Computed values

When an In atom (with a share of the trapped electrons; neighbours O at 2.10, 2.12, 2.16 and 2.27 Å; nearest metal In at 2.67 Å; 4.92 Å from the defect) at interstitial H (charge -1; as a hydroxyl; nearest metals Ga at 2.6 Å, In at 2.7 Å, In at 2.7 Å, In at 2.9 Å and Zn at 3.0 Å) in low-density non-crystalline InGaZnO₄ (mass density 5.24 g/cm³) is calculated with HSE06 on r²SCAN geometries (remark: such values missed their lab check, which had only other elements; a learned potential made the glass; metals trap two of the electrons, and in HSE06 such forms are almost never as stable as charge +1; includes a lasting rearrangement of the glass), the ¹¹⁵In C_Q is -236 MHz and the asymmetry ηQ of the quadrupole coupling tensor is 0.33.